amorphous SiO2 with 4.1 OH/nm², MoOF4 adsorbed on a full inhibitor layer of (dimethylamino)trimethylsilane (bound by SiMe3(NMe2) + H* → SiC3H9* + C2H7N; 2.8 per nm²), less one molecule per cell,, 1.45 nm² supercell | transition-state theory on ωB97M-V//r²SCAN+rVV10 (remark: not checked against measurements; one patch of a glass that a learned potential made; the slab has a lower form; with estimated vibrations) | Arrhenius activation energy of molecular desorption at 400 °C 0.79 eV | log10 of the rate constant for non-dissociative desorption in s⁻¹ at 250 °C 9.4 | log10 of the rate constant for non-dissociative desorption in s⁻¹ at 400 °C 11.2 | log10 of the rate constant for non-dissociative desorption in s⁻¹ at 550 °C 12.2
amorphous TiO2 with 4.1 OH per nm², (cyclopentadienyl)trimethoxohafnium adsorbed, 1.46 nm² cell | transition-state theory on rev-vdW-DF2//r²SCAN+rVV10 (remark: not checked against measurements; one patch of a glass that a learned potential made) | Arrhenius activation energy of molecular desorption at 250 °C 1.73 eV | log10 of the rate constant for non-dissociative desorption in s⁻¹ at 150 °C 3.3 | log10 of the rate constant for non-dissociative desorption in s⁻¹ at 250 °C 7.2 | log10 of the rate constant for non-dissociative desorption in s⁻¹ at 350 °C 9.9 | log10 of the rate constant for non-dissociative desorption in s⁻¹ at 450 °C 11.8
a-Si3N4 surface bearing 4.3 NH2 groups and 4.3 NH groups per nm², bis(ethylcyclopentadienyl)ruthenium adsorbed on a full inhibitor layer of 1,2,4-triazole (bound by triazole + NH2* → C2H2N3* + NH3; 3.4 per nm²), 1.16 nm² supercell | transition-state theory on r²SCAN+rVV10 (remark: not checked against measurements; one patch of a glass that a learned potential made; the slab has a lower form; with estimated vibrations) | Arrhenius activation energy of molecular desorption at 250 °C 0.77 eV | log10(A_des / s⁻¹) for molecular desorption at 250 °C 18.2 | log10 of the rate constant for non-dissociative desorption in s⁻¹ at 150 °C 9.0 | log10 of the rate constant for non-dissociative desorption in s⁻¹ at 250 °C 10.8 | log10 of the rate constant for non-dissociative desorption in s⁻¹ at 350 °C 12.0
amorphous Al2O3 with 7.2 OH/nm², Mo(CO)6 adsorbed on a full inhibitor layer of 1,2,4-triazole (bound by triazole + OH* → C2H2N3* + H2O; 2.7 per nm²), less one molecule per cell,, 1.11 nm² supercell | transition-state theory on ωB97M-V//r²SCAN+rVV10 (remark: not checked against measurements; one patch of a glass that a learned potential made; the slab has a lower form; with estimated vibrations) | Arrhenius activation energy of molecular desorption at 250 °C 0.57 eV | log10 of the rate constant for non-dissociative desorption in s⁻¹ at 150 °C 9.6 | log10 of the rate constant for non-dissociative desorption in s⁻¹ at 250 °C 10.9 | log10 of the rate constant for non-dissociative desorption in s⁻¹ at 350 °C 11.8
bare (110) face of tungsten, bis(cyclopentadienyl)dimethylhafnium adsorbed on a full inhibitor layer of butylphosphonic acid (bound by BuPO3H2 → PC4H10O3* + ½ H2; 5.4 per nm²), 1.48 nm² supercell | transition-state theory on optB88-vdW//r²SCAN+rVV10 (remark: not checked against measurements; with estimated vibrations) | Arrhenius activation energy of molecular desorption at 250 °C 0.66 eV | log10 of the rate constant for non-dissociative desorption in s⁻¹ at 150 °C 9.9 | log10 of the rate constant for non-dissociative desorption in s⁻¹ at 250 °C 11.4 | log10 of the rate constant for non-dissociative desorption in s⁻¹ at 350 °C 12.4
bare Cu(111), isopropoxodimethylaluminium adsorbed, 0.88 nm² cell | transition-state theory on optB88-vdW//r²SCAN+rVV10 (remark: not checked against measurements) | Arrhenius activation energy of molecular desorption at 250 °C 1.24 eV | log10 of the rate constant for non-dissociative desorption in s⁻¹ at 150 °C 3.6 | log10 of the rate constant for non-dissociative desorption in s⁻¹ at 250 °C 6.4 | log10 of the rate constant for non-dissociative desorption in s⁻¹ at 350 °C 8.3 | log10 of the rate constant for non-dissociative desorption in s⁻¹ at 450 °C 9.6
TiN(111) capped by 1 ML O in the next-layer N positions, with one in three O bearing H, MoO2Br2 adsorbed, 0.93 nm² supercell | transition-state theory on r²SCAN+rVV10 (remark: not checked against measurements; crowded by its periodic images; the adsorbed molecule is an ion) | Arrhenius activation energy of molecular desorption at 250 °C 1.25 eV | log10(A_des / s⁻¹) for molecular desorption at 250 °C 17.6 | log10 of the rate constant for non-dissociative desorption in s⁻¹ at 150 °C 2.7 | log10 of the rate constant for non-dissociative desorption in s⁻¹ at 250 °C 5.6 | log10 of the rate constant for non-dissociative desorption in s⁻¹ at 350 °C 7.5 | log10 of the rate constant for non-dissociative desorption in s⁻¹ at 450 °C 8.8
bare (0001) face of ruthenium, MoO2Cl2 adsorbed on a full inhibitor layer of butylphosphonic acid (bound by BuPO3H2 → PC4H10O3* + ½ H2; 5.7 per nm²), less one molecule per cell,, 1.57 nm² supercell | transition-state theory on r²SCAN+rVV10 (remark: not checked against measurements; the reference layer relaxed to a lower form; with estimated vibrations) | Arrhenius activation energy of molecular desorption at 400 °C 2.56 eV | log10(A_des / s⁻¹) for molecular desorption at 400 °C 17.4 | log10 of the rate constant for non-dissociative desorption in s⁻¹ at 250 °C -7.3 | log10 of the rate constant for non-dissociative desorption in s⁻¹ at 400 °C -1.8 | log10 of the rate constant for non-dissociative desorption in s⁻¹ at 550 °C 1.7
bare Si0.5Ge0.5(100), with buckled dimers (p(2×2)), Si2H6 adsorbed, 1.22 nm² cell | transition-state theory on optB88-vdW//r²SCAN+rVV10 (remark: not checked against measurements; one random arrangement of the alloy) | Arrhenius activation energy of molecular desorption at 250 °C 0.52 eV | log10 of the rate constant for non-dissociative desorption in s⁻¹ at 150 °C 9.6 | log10 of the rate constant for non-dissociative desorption in s⁻¹ at 250 °C 10.8 | log10 of the rate constant for non-dissociative desorption in s⁻¹ at 350 °C 11.6 | log10 of the rate constant for non-dissociative desorption in s⁻¹ at 450 °C 12.1
Cu2O(100) with 5.6 bridging OH per nm² (a model of copper's native oxide), bis(cyclopentadienyl)dimethylhafnium adsorbed, 1.43 nm² cell | transition-state theory on rev-vdW-DF2//r²SCAN+rVV10 (remark: not checked against measurements) | Arrhenius activation energy of molecular desorption at 250 °C 0.65 eV | log10 of the rate constant for non-dissociative desorption in s⁻¹ at 150 °C 9.8 | log10 of the rate constant for non-dissociative desorption in s⁻¹ at 250 °C 11.3 | log10 of the rate constant for non-dissociative desorption in s⁻¹ at 350 °C 12.2 | log10 of the rate constant for non-dissociative desorption in s⁻¹ at 450 °C 12.9
clean C54-TiSi2(001), aniline adsorbed, 1.57 nm² supercell | transition-state theory on optB88-vdW//r²SCAN+rVV10 (remark: not checked against measurements; includes a rearrangement of the surface; the slab has a lower form) | Arrhenius activation energy of molecular desorption at 250 °C 1.60 eV | log10 of the rate constant for non-dissociative desorption in s⁻¹ at 150 °C -1.3 | log10 of the rate constant for non-dissociative desorption in s⁻¹ at 250 °C 2.4 | log10 of the rate constant for non-dissociative desorption in s⁻¹ at 350 °C 4.8 | log10 of the rate constant for non-dissociative desorption in s⁻¹ at 450 °C 6.6
amorphous HfO2 with 6.7 OH/nm², HfCl4 adsorbed, 1.19 nm² supercell | transition-state theory on rev-vdW-DF2//r²SCAN+rVV10 (remark: not checked against measurements; one patch of a glass that a learned potential made) | Arrhenius activation energy of molecular desorption at 250 °C 2.25 eV | log10 of the rate constant for non-dissociative desorption in s⁻¹ at 150 °C -9.2 | log10 of the rate constant for non-dissociative desorption in s⁻¹ at 250 °C -4.1 | log10 of the rate constant for non-dissociative desorption in s⁻¹ at 350 °C -0.6 | log10 of the rate constant for non-dissociative desorption in s⁻¹ at 450 °C 1.8
amorphous WO3 with 4.1 OH per nm² (a model of tungsten's native oxide), MoCl5 adsorbed on a full inhibitor layer of bis(dimethylamino)dimethylsilane (bound by SiMe2(NMe2)2 + 2 H* → SiC4H13N* + C2H7N; 2.0 per nm²), 1.46 nm² cell | transition-state theory on HSE06-D3(BJ)//r²SCAN+rVV10 (remark: not checked against measurements; one patch of a glass that a learned potential made; other bonds change too; with estimated vibrations) | Arrhenius activation energy of molecular desorption at 400 °C 0.67 eV | log10 of the rate constant for non-dissociative desorption in s⁻¹ at 250 °C 10.0 | log10 of the rate constant for non-dissociative desorption in s⁻¹ at 400 °C 11.5 | log10 of the rate constant for non-dissociative desorption in s⁻¹ at 550 °C 12.4
amorphous Ta2O5 with 4.7 OH/nm², tetrakis(dimethylamido)hafnium adsorbed on a full inhibitor layer of ethanol (bound by EtOH + OH* → C2H5O* + H2O; 4.7 per nm²), less one molecule per cell,, 1.27 nm² supercell | transition-state theory on ωB97M-V//r²SCAN+rVV10 (remark: not checked against measurements; one patch of a glass that a learned potential made; the slab has a lower form; with estimated vibrations) | Arrhenius activation energy of molecular desorption at 250 °C 1.96 eV | log10 of the rate constant for non-dissociative desorption in s⁻¹ at 150 °C 0.4 | log10 of the rate constant for non-dissociative desorption in s⁻¹ at 250 °C 4.8 | log10 of the rate constant for non-dissociative desorption in s⁻¹ at 350 °C 7.9
clean silicon (100) surface with p(2×2) ordering of buckled dimers, PCl3 adsorbed, 1.18 nm² supercell | transition-state theory on rev-vdW-DF2//r²SCAN+rVV10 (remark: this method missed its lab check on desorption) | Arrhenius activation energy of molecular desorption at 250 °C 0.81 eV | log10 of the rate constant for non-dissociative desorption in s⁻¹ at 150 °C 7.2 | log10 of the rate constant for non-dissociative desorption in s⁻¹ at 250 °C 9.1 | log10 of the rate constant for non-dissociative desorption in s⁻¹ at 350 °C 10.3 | log10 of the rate constant for non-dissociative desorption in s⁻¹ at 450 °C 11.2
bare WC(0001), ending in W, MoCl5 adsorbed on a full inhibitor layer of aniline (bound by aniline → C6H6N* + ½ H2; 3.4 per nm²), less one molecule per cell,, 0.88 nm² supercell | transition-state theory on r²SCAN+rVV10 (remark: not checked against measurements; with estimated vibrations) | Arrhenius activation energy of molecular desorption at 400 °C 3.97 eV | log10(A_des / s⁻¹) for molecular desorption at 400 °C 19.0 | log10 of the rate constant for non-dissociative desorption in s⁻¹ at 250 °C -19.3 | log10 of the rate constant for non-dissociative desorption in s⁻¹ at 400 °C -10.7 | log10 of the rate constant for non-dissociative desorption in s⁻¹ at 550 °C -5.3